First-principles data

## Al3Zr (zirconium trialuminide) (I4/mmm), freestanding 2-nm-thick (101)-oriented thin film, D0_23 structure, 41-layer slab, both surfaces Al-terminated, cut plane 0.49 Å above the next Al layer
PBEsol on rescaled r2SCAN geometries results
remark: this method missed its lab check on elements' work functions
work function Φ: 4.64 eV

## clean Ir(111) surface after uptake of 11.8 O atoms/nm², 0.76 nm² slab cell
r2SCAN+rVV10 results
remark: a rebuilt layer, which a real surface needn't reach; this method missed its lab check on level shifts
WF: 6.49 eV
ΔWF vs. unmodified surface: 0.84 eV

## C54-type TiSi2(001), clean and reconstructed, after S adsorption at 11.5 nm⁻², 1.57 nm² slab cell
RPBE//r2SCAN+rVV10 results
remark: a rebuilt layer, which a real surface needn't reach
WF: 4.81 eV
ΔWF vs. unmodified surface: 0.51 eV

## ZrN(100) surface carrying 7.2 adsorbed sulfur atoms per nm², with no adsorbates beforehand, 0.84 nm² slab cell
r2SCAN+rVV10 results
remark: a rebuilt layer, which a real surface needn't reach; the slab may be too thin
WF: 5.33 eV
ΔWF vs. unmodified surface: 3.04 eV

## layer of adsorbed C2H5C5H4 on a Rh(100) slab, slab cell with a surface area of 1.82 nm²
rev-vdW-DF2 results
remark: a forced packing, past saturation
surface work function at 3.9 adsorbates/nm²: 3.70 eV
average net Bader charge on each adsorbate at 3.9 nm^-2: -0.30 e

## clean Ru(10-10) surface after uptake of 13.1 F atoms/nm², 0.92 nm² slab cell
r2SCAN+rVV10 results
remark: r2SCAN+rVV10's magnetism here may be an artefact; this method missed its lab check on level shifts
WF: 6.89 eV
ΔWF vs. unmodified surface: 2.03 eV

## CH3O/CoSi2(110), Co/Si-terminated surface, slab cell with a surface area of 1.21 nm²
rev-vdW-DF2 results
remark: the surface itself rearranges
surface work function at 10.7 adsorbates/nm²: 2.80 eV
average net Bader charge on each adsorbate at 10.7 nm^-2: -0.79 e

## adlayer of dmap on Al-terminated Ni2Al3(10-11), 1.21 nm² cell, dmap: 1-dimethylamino-2-propoxide
rev-vdW-DF2 results
surface work function at 0.8 adsorbates/nm²: 2.81 eV
average net Bader charge on each adsorbate at 0.8 nm^-2: -1.06 e
surface work function at 1.7 adsorbates/nm²: 2.18 eV
average net Bader charge on each adsorbate at 1.7 nm^-2: -1.09 e
surface work function at 2.5 adsorbates/nm²: 2.35 eV
average net Bader charge on each adsorbate at 2.5 nm^-2: -1.02 e